{"compound": "Pb₆SSe₃Te₂", "space_group": "P3m1, no. 156", "method": "r2SCAN meta-GGA", "density [g/cm^3]": 7.971, "average nearest-neighbor distance ⟨dNN⟩ [Å]": 3.095, "lattice parameter a [Å]": 4.428, "unit-cell edge length c [Å]": 21.68, "mean distance between the Pb site and its first-shell neighbors [Å]": 3.109}
{"compound": "NiAs-type MgS", "method": "r2SCAN meta-GGA", "density [g/cm^3]": 2.662, "average nearest-neighbor distance ⟨dNN⟩ [Å]": 2.601, "lattice parameter a [Å]": 3.639, "unit-cell edge length c [Å]": 6.134, "shortest distance between magnesium and a neighbouring atom [Å]": 2.601, "measured": "MgS (cubic, Fm-3m): density 2.68 g/cm³ (298 K)"}
{"compound": "Co₆Sn₅Al", "space_group": "Cmmm, no. 65", "system": "↑↓↑↓ spin stacking of (001) planes", "method": "r2SCAN meta-GGA", "density [g/cm^3]": 9.194, "average nearest-neighbor distance ⟨dNN⟩ [Å]": 2.627}
{"compound": "MnFe₂Si", "space_group": "Fm3̄m, no. 225", "system": "(001) plane strained biaxially by +1.5%", "method": "DFT (PBEsol)", "density [g/cm^3]": 7.553, "average nearest-neighbor distance ⟨dNN⟩ [Å]": 2.405, "shortest bond length from Mn to its first coordination sphere [Å]": 2.405, "maximum distance from Mn to its first-shell neighbors [Å]": 2.405, "strain perpendicular to the (001) plane [%]": -2.411}
{"compound": "Mn₄GaTl", "space_group": "Cmmm, no. 65", "method": "r2SCAN meta-GGA", "density [g/cm^3]": 10.49, "average nearest-neighbor distance ⟨dNN⟩ [Å]": 2.445, "lattice parameter a [Å]": 3.871, "unit-cell edge length c [Å]": 3.868, "Tl-site bond length averaged over the 14 nearest neighbours [Å]": 2.830}
{"compound": "CuMn₂Se₄", "space_group": "C2/m, no. 12", "method": "r2SCAN meta-GGA", "density [g/cm^3]": 5.941, "average nearest-neighbor distance ⟨dNN⟩ [Å]": 2.532, "lattice parameter a [Å]": 13.22, "unit-cell edge length b [Å]": 3.715, "unit-cell edge length c [Å]": 6.341, "interaxial angle β in the conventional cell [degrees]": 118.5}
{"compound": "Cr₃NiAl₄", "space_group": "P4/mmm, no. 123", "method": "r2SCAN meta-GGA", "density [g/cm^3]": 5.020, "average nearest-neighbor distance ⟨dNN⟩ [Å]": 2.575, "lattice parameter a [Å]": 2.993, "unit-cell edge length c [Å]": 11.91, "Ni-site bond length averaged over the 8 nearest neighbours [Å]": 2.522}
{"compound": "InGa₂Se₄", "space_group": "Pm, no. 6", "method": "r2SCAN+D3(BJ)", "density [g/cm^3]": 5.796, "average nearest-neighbor distance ⟨dNN⟩ [Å]": 2.521, "lattice parameter a [Å]": 6.758, "unit-cell edge length b [Å]": 3.778, "unit-cell edge length c [Å]": 12.93, "interaxial angle β in the conventional cell [degrees]": 98.26}
{"compound": "ZnRhCo₂C", "space_group": "P4/mmm, no. 123", "method": "DFT (PBEsol)", "density [g/cm^3]": 9.073, "average nearest-neighbor distance ⟨dNN⟩ [Å]": 2.034, "lattice parameter a [Å]": 3.709, "unit-cell edge length c [Å]": 3.968, "Zn-site bond length averaged over the 12 nearest neighbours [Å]": 2.684}
{"compound": "BaAg₅", "space_group": "P6/mmm, no. 191", "method": "r2SCAN meta-GGA", "density [g/cm^3]": 8.252, "average nearest-neighbor distance ⟨dNN⟩ [Å]": 2.937, "lattice parameter a [Å]": 5.857, "unit-cell edge length c [Å]": 4.584, "mean distance between the Ag site and its first-shell neighbors [Å]": 2.875, "measured": "a = 5.72 Å (hP6)"}
{"compound": "Lu₃Co₂Zn", "space_group": "P4/mmm, no. 123", "method": "DFT (PBEsol)", "density [g/cm^3]": 11.05, "average nearest-neighbor distance ⟨dNN⟩ [Å]": 2.803, "lattice parameter a [Å]": 3.243, "unit-cell edge length c [Å]": 10.12, "mean distance between the Lu site and its first-shell neighbors [Å]": 2.999}
{"compound": "MoSeTe", "space_group": "C2/m", "method": "rVV10", "density [g/cm^3]": 6.917, "average nearest-neighbor distance ⟨dNN⟩ [Å]": 2.654, "lattice parameter a [Å]": 15.04, "unit-cell edge length b [Å]": 3.444, "unit-cell edge length c [Å]": 5.960, "interaxial angle β in the conventional cell [degrees]": 109.7}
{"compound": "Li₃CrH₆", "space_group": "C2/m, no. 12", "method": "r2SCAN meta-GGA", "density [g/cm^3]": 1.590, "average nearest-neighbor distance ⟨dNN⟩ [Å]": 1.762, "lattice parameter a [Å]": 8.498, "unit-cell edge length b [Å]": 4.900, "unit-cell edge length c [Å]": 4.758, "interaxial angle β in the conventional cell [degrees]": 123.7}
{"compound": "GeSb₄STe₆", "space_group": "P3̄m1, no. 164", "method": "r2SCAN+rVV10", "density [g/cm^3]": 6.147, "average nearest-neighbor distance ⟨dNN⟩ [Å]": 2.967, "lattice parameter a [Å]": 4.221, "unit-cell edge length c [Å]": 23.77, "Sb-site bond length averaged over the 6 nearest neighbours [Å]": 3.018}
{"compound": "ordered GeS₀.₆Te₀.₄", "space_group": "Immm, no. 71", "method": "r2SCAN meta-GGA", "density [g/cm^3]": 5.278, "average nearest-neighbor distance ⟨dNN⟩ [Å]": 2.744, "lattice parameter a [Å]": 3.977, "unit-cell edge length b [Å]": 5.694, "unit-cell edge length c [Å]": 19.86, "Ge-site bond length averaged over the 6 nearest neighbours [Å]": 2.825}
{"compound": "GdCuSTe", "space_group": "R3̄m, no. 166", "method": "DFT (PBEsol)", "density [g/cm^3]": 6.848, "average nearest-neighbor distance ⟨dNN⟩ [Å]": 2.643, "lattice parameter a [Å]": 4.378, "unit-cell edge length c [Å]": 33.35, "Gd-site bond length averaged over the 4 nearest neighbours [Å]": 2.699}